Simulation summary

crystal; symmetry; theory; result
KCoNpS3; P2_1/m, monoclinic; DFT (r2SCAN); "magnitude of the Co spin magnetic moment with spin-orbit coupling 2.06 μ_B; magnitude of the Np spin magnetic moment with spin-orbit coupling 3.00 μ_B"
AcCoTcO6; P312, trigonal; r2SCAN+U; magnitude of the Tc spin magnetic moment with spin-orbit coupling 0.55 μ_B